Crystal  Case  Theory  Remark  ²⁵Mg Fermi contact term a$_{iso}$ [MHz]  b(²⁵Mg) = (A∥ − a)/2 [MHz]
rock-salt MgO  nearest-neighbor $\mathrm{B_{Mg}}$–$\mathrm{N_{O}}$ pair, charge +1, spin 1/2, about Cs symmetry, nucleus: Mg with 5 O at 1.99 to 2.18 Å, 1 N at 2.23 Å and 1 B at 2.46 Å, 2.23 Å from the atom with the most spin, mean of 2 alike  DD-PBE0 on HSE06 geometries  this charge is never the stable one; the isotropic part lacks core polarization  0.75  -0.82
α-GaN  nearest-neighbor $\mathrm{Mg_{Ga}}$–$\mathrm{Mn_{Ga}}$ pair, charge +1, spin 1, about Cs symmetry, nucleus: Mg with 4 N at 2.02 to 2.14 Å, part of the defect, 3.19 Å from the atom with the most spin  HSE  the isotropic part lacks core polarization  -1.10  -0.18